DFT results

* diffusion of Si within the plane of the Σ3 (112)/[11̄0] symmetric tilt GB of FCC Ir: DFT-PBEsol (remark: the same calculation in r2SCAN missed its lab check; may depend on the cell's width) activation energy in the easiest direction minus the bulk's -1.11 eV, activation energy in the easiest direction minus the bulk's, plus the segregation energy -1.61 eV
* rhenium grain-boundary diffusion along the CSL Σ5 (310)[001] symmetric tilt boundary in face-centred cubic rhodium: DFT-r2SCAN (remark: this method missed its lab check; not relaxed in its magnetic state) activation energy in the easiest direction minus the bulk's -2.85 eV, activation energy in the easiest direction minus the bulk's, plus the segregation energy -3.05 eV
* Mn diffusion along the Σ9 (114)[1-10] symmetric tilt grain boundary in fcc Cu: RPBE (remark: the same calculation in r2SCAN missed its lab check; may depend on the cell's width) activation energy in the easiest direction minus the bulk's -0.27 eV, activation energy in the easiest direction minus the bulk's, plus the segregation energy -0.45 eV